Simulation summary

With HSE, we obtain for H interstitial near the m-ZrO2(001)/a-SiO2 interface (0.1 Å inside a-SiO2 from interface 1, coordinated by 1 O (q = +1) or by 1 Si and 1 Zr (q = -1)) (remark: one site in one model; the H stays a proton, with its electrons on the stack's own atoms; a charge may be bound only by the small cell; this method missed its lab check) a one third of the trace of the 91Zr hyperfine tensor A, atom with the most spin, charge state 0 of 54.8 MHz.